Computed values

Within HSE06-D3(BJ)//r2SCAN+rVV10, the reaction Mo(C6H6)2 → Mo(C6H6)* + C6H6 on (0001) surface of wurtzite CoO bearing 5.7 bridging OH groups per square nanometre, representing cobalt native oxide (1.40 nm² cell) (remark: not checked against measurements) is found to have a product desorption energy of 0.06 eV. The reaction Ru(dmbd)(CO)3 → Ru(dmbd)(CO)2* + CO (Ru(dmbd)(CO)3 = tricarbonyl(2,3-dimethylbutadiene)ruthenium) on adsorbate-free amorphous Al2O3 (1.11 nm² cell) was studied in rev-vdW-DF2//r2SCAN+rVV10 (remark: this method missed its lab check on desorption; one patch of a glass that a learned potential made), where its product desorption energy equals 0.32 eV.